First-principles data

Formula	System	Method	Remark	Result
N-Ga3 dangling bond near the polar GaN/SiO2 interfaces	0.9 Å into the GaN from interface 2, the N face, (000-1), of GaN against SiO2, total charge 0, reaction: N-H → bare N + H on a nearby anion	r2SCAN + harmonic transition-state theory	one path at one site in one model; only H's modes are counted, with one too many at the saddle; no tunnelling; not checked against measurements	kf,H/kf,D at 125 °C 2.5; kf,H/kf,D at 400 °C 1.6
oxygen vacancy near the a-La2O3/a-SiO2 interface	1.5 Å into the amorphous La2O3 from interface 2, total charge +1, reaction: H in the O vacancy → the vacancy + H on a nearby anion	r2SCAN + harmonic transition-state theory	one path at one site in one model; may include a change elsewhere in the stack; a lower spin state wasn't relaxed; only H's modes are counted; no tunnelling; not checked against measurements	kf,H/kf,D at 125 °C 1.2; kf,H/kf,D at 400 °C 1.3; ratio of reverse rate constants for H and D, kr(H)/kr(D), at 125 °C 4.5; ratio of reverse rate constants for H and D, kr(H)/kr(D), at 400 °C 2.5
gallium dangling bond back-bonded to three nitrogen atoms near the interface of SiO2 on polar Al0.25Ga0.75N faces	0.6 Å into the Al0.25Ga0.75N from interface 1, the metal face, (0001), of Al0.25Ga0.75N against SiO2, total charge 0, reaction: among the atoms of Ga-H + HF, a step that breaks Ga-H and O-H and forms Al-F, Ga-O, Ga-O and H-H	r2SCAN + harmonic transition-state theory	one path at one site in one model; a more direct path may be much lower; may include a change elsewhere in the stack; more than one step, with one saddle converged; only H's modes are counted, with one too many at the saddle; no tunnelling; not checked against measurements	kf,H/kf,D at 125 °C 2.4; kf,H/kf,D at 400 °C 1.6; ratio of reverse rate constants for H and D, kr(H)/kr(D), at 125 °C 1.7; ratio of reverse rate constants for H and D, kr(H)/kr(D), at 400 °C 1.5
V_O near the SiO2/Ge(001) interface	0.5 Å into the amorphous SiO2 from interface 1, total charge +1, reaction: Si-H-Ge → Si-Ge + H on a nearby anion	r2SCAN + harmonic transition-state theory	one path at one site in one model; only H's modes are counted; no tunnelling; not checked against measurements	kf,H/kf,D at 125 °C 1.7; kf,H/kf,D at 400 °C 1.5
an O vacancy near the interface of HfO2/SiO2 on Si0.5Ge0.5(001) strained to Si	0.3 Å into the Si0.5Ge0.5 from interface 1, the upper (001) face of Si0.5Ge0.5 against SiO2, total charge 0, reaction: Si-Si + H2O → Si-OH + H-Si	r2SCAN + harmonic transition-state theory	one path at one site in one model; only H's modes are counted; no tunnelling; not checked against measurements	kf,H/kf,D at 125 °C 4.3; kf,H/kf,D at 400 °C 2.4; ratio of reverse rate constants for H and D, kr(H)/kr(D), at 125 °C 1.9; ratio of reverse rate constants for H and D, kr(H)/kr(D), at 400 °C 1.6
regular near-interface Hf-O bond for (100)-oriented orthorhombic Hf0.5Zr0.5O2 on amorphous SiO2	0.2 Å into the orthorhombic Hf0.5Zr0.5O2 from interface 1, total charge 0, reaction: among the atoms of Hf-O + HF, a step that breaks Zr-O, Hf-O, Hf-O, Hf-O, Si-O and F-H and forms Zr-O, Hf-O, Hf-O, Si-F and O-H	r2SCAN + harmonic transition-state theory	one path at one site in one model; a more direct path may be much lower; an end point may not be fully relaxed; only H's modes are counted, with one too many at the saddle; no tunnelling; not checked against measurements	kf,H/kf,D at 125 °C 2.1; kf,H/kf,D at 400 °C 1.6
regular Hf–O bond near the HfSiO4/Si(001) interface	1.4 Å into the amorphous HfSiO4 from interface 1, the upper (001) face of Si against HfSiO4, total charge 0, reaction: Hf-O + H2O → Hf-OH + H-O	r2SCAN + harmonic transition-state theory	one path at one site in one model; the bonds that change differ from those named; only H's modes are counted; no tunnelling; not checked against measurements	kf,H/kf,D at 125 °C 1.4; kf,H/kf,D at 400 °C 1.4; ratio of reverse rate constants for H and D, kr(H)/kr(D), at 125 °C 1.3; ratio of reverse rate constants for H and D, kr(H)/kr(D), at 400 °C 1.3
near-interface C dangling bond backed by three Si, SiO2 on the polar faces of 4H-SiC, model 4	0.7 Å into the 4H-SiC from interface 2, the C face, (000-1), of 4H-SiC against SiO2, total charge 0, reaction: C• + H2 → C-H + H	r2SCAN + harmonic transition-state theory	one path at one site in one model; only H's modes are counted; no tunnelling; the same calculation in HSE06 missed its lab check	kf,H/kf,D at 125 °C 4.3; kf,H/kf,D at 400 °C 2.8; ratio of reverse rate constants for H and D, kr(H)/kr(D), at 125 °C 2.7; ratio of reverse rate constants for H and D, kr(H)/kr(D), at 400 °C 2.0
a Ge dangling bond (backed by three Ge) near the interface of GeO2 on Ge(001)	1.5 Å into the Ge from interface 2, total charge 0, reaction: Ge-H + H2O → Ge-OH + H2	r2SCAN + harmonic transition-state theory	one path at one site in one model; only H's modes are counted; no tunnelling; not checked against measurements	kf,H/kf,D at 125 °C 5.1; kf,H/kf,D at 400 °C 2.8
Ga dangling bond back-bonded to three As atoms near the Al2O3/In0.5Ga0.5As(110) interface	1.2 Å into the In0.5Ga0.5As from interface 1, the upper (110) face of In0.5Ga0.5As against Al2O3, total charge 0, reaction: Ga-H + H2O → Ga-OH + H2	r2SCAN + harmonic transition-state theory	one path at one site in one model; only H's modes are counted; no tunnelling; not checked against measurements	kf,H/kf,D at 125 °C 2.2; kf,H/kf,D at 400 °C 1.8
O dangling bond (backed by one Si) near the interface of SiO2 on pseudomorphically strained Si0.5Ge0.5(001) lattice-matched to Si	5.3 Å into the amorphous SiO2 from interface 1, total charge 0, reaction: O-H → bare O + H on a nearby anion	r2SCAN + harmonic transition-state theory	one path at one site in one model; only H's modes are counted; no tunnelling; not checked against measurements	kf,H/kf,D at 125 °C 2.6; kf,H/kf,D at 400 °C 2.0; ratio of reverse rate constants for H and D, kr(H)/kr(D), at 125 °C 2.7; ratio of reverse rate constants for H and D, kr(H)/kr(D), at 400 °C 2.0
an O vacancy near the interface of SiO2 on Si(001) (model 3)	0.1 Å into the amorphous SiO2 from interface 1, total charge +1, reaction: Si-H-Si → Si-Si + H on a nearby anion	r2SCAN + harmonic transition-state theory	one path at one site in one model; more than one step, with one saddle converged; only H's modes are counted; no tunnelling; not checked against measurements	kf,H/kf,D at 125 °C 2.4; kf,H/kf,D at 400 °C 1.8; ratio of reverse rate constants for H and D, kr(H)/kr(D), at 125 °C 5.0; ratio of reverse rate constants for H and D, kr(H)/kr(D), at 400 °C 2.6
dangling bond on an N atom bonded to two Si and one Ga, near Si3N4/polar-Al0.25Ga0.75N interfaces	1.4 Å into the amorphous Si3N4 from interface 1, the metal face, (0001), of Al0.25Ga0.75N against Si3N4, total charge 0, reaction: N-H → bare N + H on a nearby anion	r2SCAN + harmonic transition-state theory	one path at one site in one model; a route with other bond changes is lower; only H's modes are counted; no tunnelling; not checked against measurements	kf,H/kf,D at 125 °C 4.0; kf,H/kf,D at 400 °C 2.4; ratio of reverse rate constants for H and D, kr(H)/kr(D), at 125 °C 3.5; ratio of reverse rate constants for H and D, kr(H)/kr(D), at 400 °C 2.2